Calculated properties

Crystal; Space group; System; Functional; Remark; Lowest charge state that is stable [e]
Pb₂ZrTiO₆; R3m; hydrogen atom occupying an oxygen lattice site, 9b site, 1 Ti and 1 Zr neighbors at an average distance of 2.05 Å; DD-RSH-CAM; "the carriers may be the host's own; a charge may not be stable; this method missed its lab check"; -1